According to r2SCAN+U+rVV10, sodium iron chloride (Na<sub>3</sub>Fe<sub>2</sub>Cl<sub>8</sub>) (C2/m, #12) has a states at the Fermi level of 0.59 per eV per atom.

At the r2SCAN level, intermetallic Ni<sub>2</sub>Cu<sub>5</sub>Zn<sub>5</sub> (C2/m, #12) shows a states at the Fermi level of 0.39 per eV per atom.

According to r2SCAN, intermetallic Gd<sub>3</sub>Al<sub>2</sub> (P4<sub>2</sub>/mnm, #136) has a states at the Fermi level of 0.52 per eV per atom.

According to r2SCAN, intermetallic FePd<sub>4</sub>Au<sub>5</sub> (C2/m, #12) has a states at the Fermi level of 0.53 per eV per atom.

At the r2SCAN level, YPdAl (Pbcm) shows a states at the Fermi level of 0.66 per eV per atom.

At the r2SCAN level, Y3RhIn5 (P-62m) shows a states at the Fermi level of 0.32 per eV per atom.

According to r2SCAN, intermetallic LaMgPt<sub>4</sub>Ga<sub>2</sub> (R-3m, #166) has a states at the Fermi level of 0.36 per eV per atom.

According to r2SCAN, yttrium palladium arsenide (YPdAs) (P-62m, #189) has a states at the Fermi level of 0.11 per eV per atom.

At the r2SCAN level, ZrPt (Pnma) shows a states at the Fermi level of 0.65 per eV per atom.

According to r2SCAN, intermetallic Ba<sub>2</sub>Rh<sub>3</sub>InSn<sub>4</sub> (P-4m2, #115) has a states at the Fermi level of 0.68 per eV per atom.

At the r2SCAN level, intermetallic MoCrFe (Imma, #74) shows a states at the Fermi level of 1.03 per eV per atom.

According to r2SCAN+rVV10, Y<sub>5</sub>SiTe<sub>5</sub> (C2/m, #12) has a states at the Fermi level of 0.22 per eV per atom.

At the r2SCAN level, samarium silver arsenide (SmAgAs<sub>2</sub>) (Pnma, #62) shows a states at the Fermi level of 0.11 per eV per atom.

At the r2SCAN level, BaIn(AsO<sub>4</sub>)<sub>2</sub> (C2/m, #12) shows a states at the Fermi level of 0.36 per eV per atom.

According to r2SCAN, intermetallic Y<sub>2</sub>AgSn (P2<sub>1</sub>/m, #11) has a states at the Fermi level of 0.42 per eV per atom.

At the r2SCAN level, intermetallic La<sub>2</sub>Ni<sub>2</sub>Cu (P4/mbm, #127) shows a states at the Fermi level of 0.78 per eV per atom.

According to r2SCAN, intermetallic LaScZnAl (F-43m, #216) has a states at the Fermi level of 0.68 per eV per atom.

According to r2SCAN, intermetallic LaSn<sub>3</sub> (P6<sub>3</sub>/mmc, #194) has a states at the Fermi level of 0.54 per eV per atom.

At the r2SCAN+rVV10 level, cesium lanthanum protactinium selenide (Cs<sub>4</sub>La<sub>3</sub>PaSe<sub>8</sub>) (R-3m, #166) shows a states at the Fermi level of 0.40 per eV per atom.

At the r2SCAN level, MgPt2Zn (Cmmm) shows a states at the Fermi level of 0.21 per eV per atom.

According to r2SCAN, Sc11Pd4Ag9 (Cmmm) has a states at the Fermi level of 0.70 per eV per atom.

According to r2SCAN, body-centered cubic Hg has a states at the Fermi level of 0.19 per eV per atom.

According to r2SCAN, intermetallic Y<sub>3</sub>Al<sub>11</sub> (Immm, #71) has a states at the Fermi level of 0.29 per eV per atom.

According to r2SCAN, intermetallic Sc<sub>2</sub>Ni<sub>3</sub>Zn (P6<sub>3</sub>/mmc, #194) has a states at the Fermi level of 0.60 per eV per atom.